Relaxed structures from a DFT study of an ordered monolayer of the thiol C12H10S (R-SH → RS* + H*, R = biphenyl-4-yl, H* on a surface anion) on bare AlN(10-10)

They can include metastable forms, forms that only their symmetry keeps from distorting, and reference structures, such as a clean host or a free molecule. Many lattices were held, and may come from another functional. Learned potentials proposed many of the starting structures, and made any amorphous part.

A slab (24 Al, 24 C, 20 H, 24 N and 2 S atoms), relaxed in rev-vdW-DF2 with the first 24 atoms held:
94
Lattice="-7.8182 1.4622 0 -0.3952 -5.8486 0 0 0 36" pbc="T T F"
N -2.651 -4.917 1
N -7.731 -1.993 1
N -4.993 -0.531 1
Al -6.907 -3.536 1.201
Al -4.17 -2.074 1.201
Al -1.432 -0.612 1.201
Al -1.557 -3.671 1.763
N -5.19 -3.458 1.84
N -2.452 -1.996 1.84
Al -6.638 -0.746 1.763
Al -3.9 0.716 1.763
N -7.532 0.928 1.84
N -1.293 -4.165 3.64
N -6.374 -1.241 3.64
N -3.636 0.221 3.64
Al -0.405 -5.829 3.68
Al -5.485 -2.905 3.68
Al -2.747 -1.443 3.68
Al -2.936 -4.384 4.512
N -6.57 -4.168 4.535
Al -0.198 -2.921 4.512
N -3.832 -2.706 4.535
N -1.094 -1.244 4.535
Al -5.279 0.003 4.512
Al -6.855 -3.639 6.339
N -7.763 -1.971 6.33
Al -1.375 -0.714 6.348
N -4.997 -0.514 6.318
N -2.659 -4.884 6.353
Al -4.104 -2.194 6.352
N -5.214 -3.455 7.218
Al -6.648 -0.723 7.19
Al -3.916 0.73 7.245
Al -1.575 -3.637 7.276
N -2.452 -1.956 7.252
N -7.547 0.965 7.263
N -6.372 -1.28 8.942
Al -5.431 -2.931 9.028
Al -0.404 -5.814 9.061
N -1.287 -4.15 9.15
Al -2.792 -1.451 9.069
N -3.651 0.235 9.067
N -6.537 -4.237 9.928
N -3.864 -2.651 9.888
Al -7.961 -1.401 9.907
N -1.088 -1.253 9.919
Al -3.039 -4.267 9.998
Al -5.285 -0.111 9.952
H -6.667 -3.908 10.899
H -1.253 -0.941 10.894
S -6.469 -1.282 11.778
S -3.112 -5.291 12.055
H -3.923 -2.421 12.402
H -5.893 -4.606 12.845
C -6.948 -0.335 13.199
C -3.254 -4.195 13.444
C -3.724 -2.875 13.376
C -6.274 0.853 13.51
H -0.622 -3.225 13.871
C -7.9 -0.838 14.095
H -4.328 -1.132 14.447
C -3.95 -2.152 14.549
C -2.969 -4.742 14.704
C -6.923 -4.338 14.711
H -2.192 0.086 14.77
H -6.343 -3.438 14.922
C -0.327 -1.631 15.291
C -7.457 1.01 15.642
C -3.707 -2.7 15.828
C -3.187 -4.008 15.864
H -1.074 -2.059 15.96
H -4.907 -0.235 16.13
H -6.839 -2.433 16.518
H -2.959 -4.493 16.814
C -8.069 -4.176 16.952
C -3.971 -1.951 17.083
C -4.592 -0.686 17.073
C -7.455 -2.946 17.259
H -1.152 -1.334 17.772
C -0.649 -0.384 17.953
H -5.685 -4.839 18.205
C -3.612 -2.481 18.341
C -4.819 0.025 18.252
H -3.123 -3.453 18.414
C -7.602 -2.352 18.511
H -7.095 -1.407 18.716
C -1.197 -5.637 19.205
C -0.562 -4.427 19.495
C -3.856 -1.78 19.521
C -4.453 -0.518 19.486
H -1.424 -0.282 19.954
H -4.637 0.039 20.408
H -0.673 -3.964 20.479
H -3.568 -2.227 20.476

A slab (24 Al, 24 C, 20 H, 24 N and 2 S atoms), relaxed in rev-vdW-DF2 with the first 24 atoms held:
94
Lattice="-7.8182 1.4622 0 -0.3952 -5.8486 0 0 0 36" pbc="T T F"
N -2.651 -4.917 1
N -7.731 -1.993 1
N -4.993 -0.531 1
Al -6.907 -3.536 1.201
Al -4.17 -2.074 1.201
Al -1.432 -0.612 1.201
Al -1.557 -3.671 1.763
N -5.19 -3.458 1.84
N -2.452 -1.996 1.84
Al -6.638 -0.746 1.763
Al -3.9 0.716 1.763
N -7.532 0.928 1.84
N -1.293 -4.165 3.64
N -6.374 -1.241 3.64
N -3.636 0.221 3.64
Al -0.405 -5.829 3.68
Al -5.485 -2.905 3.68
Al -2.747 -1.443 3.68
Al -2.936 -4.384 4.512
N -6.57 -4.168 4.535
Al -0.198 -2.921 4.512
N -3.832 -2.706 4.535
N -1.094 -1.244 4.535
Al -5.279 0.003 4.512
N -2.654 -4.89 6.335
Al -6.857 -3.639 6.343
Al -4.109 -2.189 6.346
N -7.753 -1.965 6.347
Al -1.37 -0.721 6.347
N -5.007 -0.514 6.313
Al -4.317 -5.108 7.207
N -5.219 -3.439 7.224
N -2.45 -1.974 7.232
Al -6.635 -0.721 7.232
Al -1.576 -3.65 7.267
N -7.546 0.964 7.272
Al -5.44 -2.915 9.046
Al -2.797 -1.461 9.032
N -6.353 -1.248 9.021
N -3.642 0.221 8.976
Al -0.398 -5.822 9.072
N -1.302 -4.164 9.154
Al -3.074 -4.295 9.926
N -6.534 -4.234 9.946
N -3.855 -2.662 9.888
Al -7.99 -1.405 9.923
N -1.11 -1.246 9.899
Al -5.207 -0.067 10.015
H -6.664 -3.871 10.906
H -1.311 -0.978 10.877
S -3.404 0.26 11.807
S -6.871 -1.435 11.914
H -4.569 -2.809 12.503
C -4.255 -4.783 13.322
C -7.816 -0.788 13.268
H -1.292 -3.983 13.427
C -4.655 -3.445 13.388
H -6.697 1.066 13.395
C -7.476 0.442 13.846
C -1.002 -3.025 13.868
H -3.553 -0.752 14.439
C -3.906 0.28 14.48
C -5.175 -2.939 14.58
H -5.512 -1.901 14.587
C -1.607 -2.601 15.048
C -0.27 -0.606 15.027
H -8.164 -4.04 15.453
H -2.376 -3.244 15.48
C -5.283 -3.726 15.744
C -1.237 -1.394 15.678
C -4.408 0.801 15.668
H -6.554 -1.308 16.147
H -4.441 0.143 16.538
C -5.874 -3.193 16.999
C -6.481 -1.922 17.047
C -1.814 -0.985 16.984
H -1.151 -4.931 17.12
H -3.029 -2.771 17.244
C -1.456 0.231 17.601
C -2.717 -1.817 17.672
C -5.847 -3.942 18.193
C -7.01 -1.415 18.235
H -7.467 -0.424 18.24
H -4.99 0.92 18.216
C -2.361 -5.261 18.849
C -3.233 -1.459 18.917
H -2.056 -4.313 19.296
C -6.388 -3.442 19.376
C -6.965 -2.171 19.409
H -3.941 -2.127 19.414
C -2.856 -0.256 19.518
H -6.353 -4.055 20.281
H -7.384 -1.773 20.336
H -3.258 0.025 20.494

A slab (24 Al, 24 C, 20 H, 24 N and 2 S atoms), relaxed in rev-vdW-DF2 with the first 24 atoms held:
94
Lattice="8.2133 4.3864 0 -2.3426 4.3864 0 0 0 36" pbc="T T F"
N 0.482 2.393 1
N 3.22 3.856 1
N 5.958 5.318 1
Al 1.306 0.851 1.201
Al 4.044 2.313 1.201
Al 6.782 3.775 1.201
Al -1.162 2.178 1.763
Al 1.576 3.64 1.763
N -2.057 3.853 1.84
Al 4.313 5.102 1.763
N 0.681 5.315 1.84
N 3.419 6.777 1.84
N -0.898 1.683 3.64
N 1.839 3.146 3.64
N 4.577 4.608 3.64
Al -0.01 0.019 3.68
Al 2.728 1.481 3.68
Al 5.466 2.944 3.68
Al 0.197 2.927 4.512
Al 2.935 4.389 4.512
N -0.699 4.605 4.535
Al 5.672 5.851 4.512
N 2.039 6.067 4.535
N 4.776 7.529 4.535
Al 1.361 0.743 6.336
N 0.457 2.409 6.315
N 3.223 3.887 6.329
Al 4.109 2.203 6.351
Al 6.834 3.664 6.351
N 5.939 5.344 6.358
Al -1.168 2.204 7.242
Al 1.561 3.664 7.184
N 0.658 5.328 7.216
N -2.067 3.88 7.255
Al 4.29 5.127 7.281
N 3.41 6.815 7.26
N 1.835 3.119 8.941
Al -0.012 0.023 9.036
Al 2.784 1.495 9.032
N -0.875 1.7 9.078
Al 5.406 2.901 9.093
N 4.555 4.602 9.139
Al 0.256 2.97 9.933
Al 2.803 4.423 9.916
N -0.698 4.597 9.914
N 2.023 6.053 9.904
N 4.78 7.507 9.891
Al 5.674 5.863 9.969
H -0.807 4.913 10.893
H 4.636 7.854 10.858
S 1.74 3.209 11.783
S 6.706 5.48 11.975
H 1.76 6.038 12.712
H 4.029 6.5 12.874
C 0.993 4.068 13.149
C 1.196 5.424 13.418
C 5.853 5.522 13.52
C 4.597 6.106 13.721
H 0.074 2.248 13.841
C 0.217 3.309 14.033
H 7.515 4.529 14.489
C 3 1.603 14.578
C 6.552 5.026 14.634
H 3.181 2.668 14.752
C 4.096 6.255 15.013
H 3.145 6.77 15.137
C -0.337 3.888 15.165
C -0.108 5.24 15.492
H -0.93 3.244 15.817
C 6.041 5.177 15.918
C 4.817 5.836 16.147
H 2.413 3.465 16.403
C 1.731 1.426 16.766
H 6.619 4.776 16.753
H 2.293 6.576 16.976
C 1.92 2.783 17.101
H -1.43 3.941 17.522
C 4.353 6.145 17.519
C 1.076 0.616 17.716
C 3.029 6.548 17.782
C 1.487 3.296 18.323
H 6.288 5.815 18.447
H 1.651 4.352 18.548
C 5.247 6.101 18.606
C 0.646 1.126 18.94
C 2.623 6.902 19.068
H 3.933 2.831 19.234
C 0.848 2.472 19.252
H 0.15 0.457 19.649
C 4.839 6.443 19.894
C 3.525 6.852 20.133
H 0.508 2.881 20.207
H 5.56 6.397 20.715
H 3.204 7.133 21.139

A slab (16 Al, 12 C, 10 H, 16 N and 1 S atoms), relaxed in rev-vdW-DF2 with the first 16 atoms held:
55
Lattice="-5.0804 2.9243 0 -0.3952 -5.8486 0 0 0 36" pbc="T T F"
N -4.994 -0.531 1
N -2.256 0.931 1
Al -4.17 -2.074 1.201
Al -1.432 -0.612 1.201
Al -1.557 -3.671 1.763
N -2.452 -1.996 1.84
Al -3.9 0.716 1.763
N -4.794 2.39 1.84
N -1.293 -4.165 3.64
N -3.636 0.221 3.64
Al -0.405 -5.829 3.68
Al -2.747 -1.443 3.68
Al -2.936 -4.384 4.512
Al -0.198 -2.921 4.512
N -3.832 -2.706 4.535
N -1.094 -1.244 4.535
Al -1.378 -0.719 6.343
N -5.011 -0.518 6.336
N -2.264 0.963 6.33
Al -4.104 -2.189 6.355
N -2.44 -1.985 7.234
Al -3.92 0.753 7.195
Al -1.566 -3.66 7.265
N -4.831 2.429 7.253
N -3.603 0.203 8.947
Al -2.755 -1.49 9.041
Al -5.452 -2.892 9.091
N -1.313 -4.168 9.167
Al -3.076 -4.303 9.892
N -3.84 -2.67 9.898
N -1.069 -1.295 9.925
Al -5.178 -0.007 9.929
H -1.229 -1.001 10.904
S -3.738 0.327 11.849
H -3.447 -2.784 12.65
C -4.517 1.495 12.94
C -4.331 -3.107 13.205
H -1.085 -2.76 13.41
C -0.623 -1.786 13.601
C -4.904 -2.261 14.15
H -4.435 -1.291 14.335
C -1.193 -0.927 14.539
C -0.598 0.31 14.846
H -2.088 -1.252 15.076
H -3.233 0.711 15.45
C -1.561 -4.648 15.881
C -2.554 1.283 16.089
H -4.718 -0.996 16.565
C -0.721 -3.856 16.688
C -3.479 -3.719 17.063
H -4.168 2.195 17.187
C -1.251 -3.009 17.661
C -2.634 -2.934 17.851
H -0.579 -2.409 18.279
H -3.051 -2.267 18.61

A slab (16 Al, 12 C, 10 H, 16 N and 1 S atoms), relaxed in rev-vdW-DF2 with the first 16 atoms held:
55
Lattice="5.4756 2.9243 0 -2.3426 4.3864 0 0 0 36" pbc="T T F"
N 0.482 2.393 1
N 3.22 3.856 1
Al 1.306 0.851 1.201
Al 4.044 2.313 1.201
Al -1.162 2.178 1.763
Al 1.576 3.64 1.763
N -2.057 3.853 1.84
N 0.681 5.315 1.84
N -0.898 1.683 3.64
N 1.839 3.146 3.64
Al -0.01 0.019 3.68
Al 2.728 1.481 3.68
Al 0.197 2.927 4.512
Al 2.935 4.389 4.512
N -0.699 4.605 4.535
N 2.039 6.067 4.535
Al 1.371 0.746 6.347
N 0.488 2.428 6.332
N 3.191 3.867 6.332
Al 4.096 2.194 6.351
Al -1.176 2.202 7.179
N -2.06 3.875 7.214
Al 1.564 3.668 7.278
N 0.655 5.343 7.274
N -0.882 1.66 8.942
Al 3.087 7.283 9.027
Al 2.792 1.494 9.112
N 1.846 3.149 9.166
Al 0.13 2.9 9.899
Al 2.978 4.51 9.9
N -0.701 4.589 9.895
N 2.065 6.066 9.92
H -0.907 4.838 10.877
S -0.692 1.869 11.859
H 0.844 4.301 12.462
C -0.937 3.184 13.02
C -0.032 4.251 13.12
H 2.727 5.261 13.838
C 3.448 6.081 13.9
H 2.87 1.665 14.111
C -0.214 5.252 14.07
C -2.198 4.159 14.85
C 1.048 0.847 14.971
H 2.357 3.256 15.171
H 4.751 2.638 15.508
C 0.885 1.894 16.008
C 1.651 3.076 15.984
H 2.123 4.962 16.911
C 1.511 4.057 16.966
C -0.03 1.745 17.068
H 4.842 3.762 17.15
C -0.184 2.731 18.041
C 0.586 3.896 17.998
H -0.911 2.583 18.845
H 0.458 4.673 18.755

A slab (16 Al, 12 C, 10 H, 16 N and 1 S atoms), relaxed in rev-vdW-DF2 with the first 16 atoms held:
55
Lattice="5.4756 2.9243 0 -2.3426 4.3864 0 0 0 36" pbc="T T F"
N 0.482 2.393 1
N 3.22 3.856 1
Al 1.306 0.851 1.201
Al 4.044 2.313 1.201
Al -1.162 2.178 1.763
Al 1.576 3.64 1.763
N -2.057 3.853 1.84
N 0.681 5.315 1.84
N -0.898 1.683 3.64
N 1.839 3.146 3.64
Al -0.01 0.019 3.68
Al 2.728 1.481 3.68
Al 0.197 2.927 4.512
Al 2.935 4.389 4.512
N -0.699 4.605 4.535
N 2.039 6.067 4.535
Al 4.093 2.201 6.347
N 0.489 2.425 6.333
N 3.186 3.87 6.331
Al 1.376 0.741 6.353
Al -1.176 2.202 7.176
N 3.401 6.791 7.214
Al 1.559 3.666 7.281
N 0.673 5.353 7.278
N 4.586 4.582 8.934
Al -2.294 4.411 9.026
Al 2.681 1.436 9.118
N 1.835 3.145 9.175
Al 0.071 2.956 9.908
Al 2.998 4.437 9.895
N -0.716 4.582 9.916
N 2.051 6.061 9.913
H 1.969 6.369 10.896
S 4.411 4.588 11.813
H -0.4 4.231 13.045
C 3.596 5.578 13.035
H 1.945 4.198 13.255
C -1.315 3.846 13.504
C 2.384 5.144 13.59
C -1.942 4.567 14.516
C 1.757 5.885 14.586
H 0.872 1.108 14.85
H 0.818 5.501 14.989
C 4.661 2.687 15.091
H -0.187 2.278 16.028
C 4.013 3.448 16.188
C 4.467 4.726 16.566
H 2.55 1.915 16.675
C 2.921 2.917 16.902
C 3.861 5.435 17.601
H -1.249 3.511 17.853
C 2.308 3.629 17.932
C 2.775 4.895 18.291
H 1.463 3.182 18.463
H 2.293 5.459 19.093

A slab (40 Al, 24 C, 20 H, 40 N and 2 S atoms), relaxed in rev-vdW-DF2 with the first 40 atoms held:
126
Lattice="-1.9475 10.235 0 -7.8182 1.4622 0 0 0 36" pbc="T T F"
N -2.256 0.931 1
N -7.336 3.856 1
N -4.598 5.318 1
N -1.861 6.78 1
N -6.941 9.704 1
Al -6.512 2.313 1.201
Al -3.774 3.775 1.201
Al -1.037 5.237 1.201
Al -6.117 8.161 1.201
Al -3.379 9.623 1.201
Al -1.162 2.178 1.763
N -4.794 2.39 1.84
N -2.057 3.852 1.84
Al -6.243 5.102 1.763
Al -3.505 6.564 1.763
N -7.137 6.777 1.84
N -4.399 8.239 1.84
Al -8.585 9.489 1.763
Al -5.847 10.951 1.763
N -9.48 11.163 1.84
N -0.898 1.683 3.64
N -5.979 4.608 3.64
N -3.241 6.07 3.64
N -8.321 8.994 3.64
N -5.583 10.456 3.64
Al -0.01 0.019 3.68
Al -5.09 2.944 3.68
Al -2.352 4.406 3.68
Al -7.433 7.33 3.68
Al -4.695 8.792 3.68
Al -2.541 1.465 4.512
N -6.175 1.681 4.535
N -3.437 3.143 4.535
Al -7.621 4.389 4.512
Al -4.884 5.851 4.512
N -8.517 6.067 4.535
Al -2.146 7.314 4.512
N -5.78 7.529 4.535
N -3.042 8.991 4.535
Al -7.226 10.238 4.512
N -2.273 0.946 6.33
Al -3.71 3.664 6.344
N -7.352 3.879 6.339
N -4.603 5.341 6.326
N -1.87 6.802 6.342
Al -6.064 8.055 6.344
Al -3.317 9.507 6.349
N -6.957 9.73 6.336
Al -6.451 2.197 6.354
Al -0.976 5.122 6.353
Al -3.919 0.744 7.233
Al -1.187 2.187 7.222
N -4.793 2.423 7.23
Al -6.247 5.137 7.206
Al -3.52 6.587 7.226
N -7.147 6.808 7.245
N -4.422 8.256 7.232
Al -8.599 9.528 7.239
N -9.5 11.194 7.238
N -2.074 3.87 7.252
N -5.944 4.598 9.017
Al -4.662 8.806 9.043
N -5.592 10.456 9.049
N -0.914 1.658 9.066
Al -5.114 2.893 9.052
Al -2.291 4.392 9.085
N -3.23 6.04 9.062
Al -7.461 7.297 9.079
N -8.314 8.986 9.078
Al -9.749 11.682 9.112
Al -7.646 4.465 9.71
Al -2.209 7.418 9.767
Al -2.553 1.441 9.911
N -6.184 1.712 9.892
N -3.412 3.099 9.913
Al -4.891 5.856 9.916
N -8.487 6.027 9.922
N -5.757 7.505 9.853
N -3.053 8.982 9.897
Al -7.285 10.345 9.929
H -5.896 7.842 10.823
H -3.618 3.438 10.871
H -3.878 10.097 11.617
C -2.377 0.754 12.106
S -4.812 5.178 12.064
S -6.786 9.662 12.061
H -1.911 5.206 12.315
C -3.763 0.761 12.436
H -0.422 1.519 12.608
C -1.5 1.656 12.76
C -2.316 6.084 12.827
C -3.693 6.363 12.777
C -4.255 1.826 13.206
H -7.177 4.795 13.254
H -5.33 1.903 13.383
C -4.173 7.506 13.435
H -5.236 7.753 13.384
C -1.468 6.886 13.59
H -8.233 8.072 13.643
C -1.979 2.6 13.679
C -3.382 2.716 13.809
C -7.568 5.088 14.23
C -3.31 8.315 14.168
C -1.94 8.015 14.284
H -3.799 3.508 14.435
C -1.085 3.368 14.571
H -3.729 9.179 14.692
H -5.673 5.91 14.833
H -0.317 0.398 15.037
C -6.713 5.736 15.119
C -8.852 10.307 15.108
C -7.221 1.407 15.426
H -7.372 8.75 15.393
C -7.642 9.787 15.604
C -1.543 3.804 15.829
H -2.57 3.596 16.137
C -6.376 2.182 16.222
H -6.65 3.215 16.449
C -7.18 6.165 16.363
C -6.792 10.562 16.391
C -5.183 1.644 16.711
C -8.514 5.934 16.711
H -5.86 10.13 16.766
H -6.51 6.675 17.059
H -4.523 2.246 17.34
H -1.075 4.803 17.679

A slab (40 Al, 24 C, 20 H, 40 N and 2 S atoms), relaxed in rev-vdW-DF2 with the first 40 atoms held:
126
Lattice="-13.2937 -1.4621 0 -0.3952 -5.8486 0 0 0 36" pbc="T T F"
N -5.389 -6.379 1
N -13.207 -4.917 1
N -2.651 -4.917 1
N -10.469 -3.455 1
N -7.731 -1.993 1
Al -12.383 -6.46 1.201
Al -9.645 -4.998 1.201
Al -6.907 -3.536 1.201
Al -4.17 -2.074 1.201
Al -1.432 -0.612 1.201
N -10.665 -6.383 1.84
Al -4.295 -5.133 1.763
N -7.927 -4.92 1.84
Al -12.113 -3.671 1.763
Al -1.557 -3.671 1.763
N -5.19 -3.458 1.84
Al -9.376 -2.209 1.763
N -13.008 -1.996 1.84
N -2.452 -1.996 1.84
Al -6.638 -0.747 1.763
N -4.031 -5.627 3.64
N -11.849 -4.165 3.64
N -1.293 -4.165 3.64
N -9.112 -2.703 3.64
N -6.374 -1.241 3.64
Al -10.961 -5.829 3.68
Al -0.405 -5.829 3.68
Al -8.223 -4.367 3.68
Al -5.485 -2.905 3.68
Al -2.747 -1.443 3.68
N -12.045 -7.092 4.535
Al -5.674 -5.846 4.512
N -9.308 -5.63 4.535
Al -2.936 -4.384 4.512
N -6.57 -4.168 4.535
Al -10.754 -2.921 4.512
Al -0.198 -2.921 4.512
N -3.832 -2.706 4.535
Al -8.017 -1.459 4.512
N -1.094 -1.244 4.535
Al -12.322 -6.573 6.345
N -5.41 -6.364 6.327
N -13.21 -4.894 6.324
N -2.662 -4.892 6.33
Al -6.853 -3.64 6.342
Al -4.11 -2.189 6.347
N -7.751 -1.964 6.342
Al -9.585 -5.115 6.358
N -10.477 -3.436 6.351
Al -1.367 -0.722 6.353
Al -7.052 -6.561 7.23
N -10.688 -6.367 7.25
Al -4.315 -5.118 7.205
N -7.935 -4.879 7.248
Al -12.132 -3.651 7.241
Al -1.564 -3.627 7.204
N -5.214 -3.443 7.233
N -13.003 -1.969 7.238
N -2.47 -1.965 7.224
Al -9.387 -2.183 7.254
N -4.032 -5.652 9.036
N -1.269 -4.172 9.008
Al -5.442 -2.902 9.049
N -6.368 -1.243 9.042
Al -10.922 -5.847 9.074
Al -8.248 -4.394 9.074
N -11.875 -4.203 9.072
N -9.093 -2.693 9.116
Al -2.713 -1.476 9.095
Al -0.038 -0.021 9.061
Al -2.97 -4.293 9.695
Al -5.665 -5.85 9.866
N -9.326 -5.591 9.906
N -6.54 -4.21 9.893
Al -10.763 -2.976 9.881
Al -0.293 -2.83 9.914
N -3.822 -2.735 9.883
N -11.615 -1.323 9.921
Al -8.047 -1.329 9.937
N -1.105 -1.213 9.891
H -12.224 -6.812 10.87
H -6.665 -3.848 10.855
H -4.461 -1.486 11.507
H -10.588 -4.736 11.862
S -13.483 -5.172 12.022
C -4.879 -0.592 12.026
S -7.338 -1.911 12.068
H -3.303 -5.603 12.333
C -6.638 -6.437 12.428
C -11.058 -3.884 12.38
C -4.367 -5.511 12.593
C -12.46 -3.857 12.586
H -9.157 -3.111 13.02
C -10.237 -3.002 13.1
C -7.08 -5.409 13.278
C -13.002 -2.822 13.362
C -4.789 -4.56 13.53
H -0.793 -1.31 13.482
H -8.133 -5.377 13.569
C -6.171 -4.514 13.822
C -10.77 -2.026 13.957
C -12.172 -1.93 14.031
H -2.229 -5.109 14.288
C -3.864 -3.691 14.291
H -5.275 -2.056 14.495
C -2.574 -4.131 14.634
H -6.529 -3.787 14.554
H -13.019 -7.026 14.683
H -11.616 -5.315 14.814
C -4.287 -2.436 14.768
C -9.909 -1.191 14.823
H -8.388 -2.707 15.057
C -10.695 -5.747 15.214
C -8.695 -1.694 15.326
C -1.746 -3.352 15.441
C -3.454 -1.653 15.565
H -0.749 -3.713 15.707
C -2.181 -2.112 15.912
H -3.799 -0.675 15.912
C -9.907 -4.991 16.082
C -7.904 -0.939 16.191
H -10.231 -3.987 16.367
H -1.529 -1.504 16.544
C -8.706 -5.507 16.575
H -6.969 -1.356 16.574
H -8.092 -4.915 17.258

A slab (40 Al, 24 C, 20 H, 40 N and 2 S atoms), relaxed in rev-vdW-DF2 with the first 40 atoms held:
126
Lattice="-13.2937 -1.4621 0 -0.3952 -5.8486 0 0 0 36" pbc="T T F"
N -5.389 -6.379 1
N -13.207 -4.917 1
N -2.651 -4.917 1
N -10.469 -3.455 1
N -7.731 -1.993 1
Al -12.383 -6.46 1.201
Al -9.645 -4.998 1.201
Al -6.907 -3.536 1.201
Al -4.17 -2.074 1.201
Al -1.432 -0.612 1.201
N -10.665 -6.383 1.84
Al -4.295 -5.133 1.763
N -7.927 -4.92 1.84
Al -12.113 -3.671 1.763
Al -1.557 -3.671 1.763
N -5.19 -3.458 1.84
Al -9.376 -2.209 1.763
N -13.008 -1.996 1.84
N -2.452 -1.996 1.84
Al -6.638 -0.747 1.763
N -4.031 -5.627 3.64
N -11.849 -4.165 3.64
N -1.293 -4.165 3.64
N -9.112 -2.703 3.64
N -6.374 -1.241 3.64
Al -10.961 -5.829 3.68
Al -0.405 -5.829 3.68
Al -8.223 -4.367 3.68
Al -5.485 -2.905 3.68
Al -2.747 -1.443 3.68
N -12.045 -7.092 4.535
Al -5.674 -5.846 4.512
N -9.308 -5.63 4.535
Al -2.936 -4.384 4.512
N -6.57 -4.168 4.535
Al -10.754 -2.921 4.512
Al -0.198 -2.921 4.512
N -3.832 -2.706 4.535
Al -8.017 -1.459 4.512
N -1.094 -1.244 4.535
Al -12.325 -6.562 6.337
N -5.407 -6.371 6.337
N -13.223 -4.887 6.316
Al -6.852 -3.643 6.342
N -10.472 -3.439 6.32
N -7.747 -1.97 6.34
Al -9.583 -5.12 6.35
N -2.659 -4.881 6.362
Al -4.105 -2.196 6.359
Al -1.37 -0.716 6.36
Al -7.059 -6.572 7.242
N -10.685 -6.382 7.213
Al -4.322 -5.124 7.223
N -7.928 -4.886 7.236
Al -12.128 -3.631 7.187
Al -1.548 -3.616 7.24
N -5.213 -3.448 7.244
Al -9.392 -2.197 7.244
N -2.463 -1.959 7.253
N -13.015 -1.944 7.251
N -11.858 -4.204 8.936
Al -10.914 -5.847 9.02
Al -0.419 -5.843 9.089
N -4.043 -5.653 9.075
Al -8.259 -4.399 9.06
N -1.231 -4.126 9.124
Al -5.456 -2.912 9.061
N -9.125 -2.716 9.084
Al -2.712 -1.473 9.128
N -6.391 -1.265 9.066
Al -2.981 -4.277 9.698
Al -5.699 -5.87 9.898
N -9.329 -5.608 9.854
Al -13.458 -4.197 9.898
N -6.553 -4.217 9.91
Al -10.786 -3.022 9.906
N -3.833 -2.727 9.896
Al -8.103 -1.361 9.924
N -11.605 -1.299 9.908
N -1.097 -1.193 9.941
H -12.106 -6.844 10.889
H -6.741 -3.85 10.862
H -4.836 -1.701 11.615
S -11.723 -4.095 11.823
S -7.759 -2.031 12.113
C -5.25 -0.791 12.088
H -0.114 -0.217 12.24
H -3.673 -5.825 12.316
H -2.67 -3.977 12.38
C -6.615 -0.751 12.5
C -4.73 -5.673 12.561
C -11.862 -2.897 13.134
H -1.155 -2.195 13.114
C -12.712 -1.783 13.081
C -2.956 -3.365 13.241
C -7.416 -5.52 13.298
C -5.135 -4.61 13.383
H -8.47 -5.442 13.578
C -6.504 -4.56 13.721
C -2.09 -2.357 13.653
C -4.189 -3.586 13.876
H -0.415 -4.334 14.019
C -13.065 -6.675 14.095
C -11.004 -3.049 14.233
H -10.364 -3.932 14.293
H -6.88 -3.731 14.322
C -2.425 -1.541 14.735
C -4.501 -2.766 14.98
H -1.745 -0.746 15.052
C -12.185 -6.797 15.185
C -10.968 -2.088 15.237
C -3.633 -1.759 15.401
H -5.433 -2.92 15.528
H -0.906 -3.704 16.045
H -10.309 -2.244 16.093
C -12.124 -5.759 16.237
H -3.907 -1.135 16.256
C -13.253 -4.985 16.559
H -10.029 -6.072 16.686
C -10.93 -5.505 16.937
C -13.189 -3.994 17.537
H -0.787 -1.943 17.767
C -10.869 -4.52 17.922
C -11.998 -3.757 18.226
H -9.928 -4.338 18.447
H -11.95 -2.979 18.991
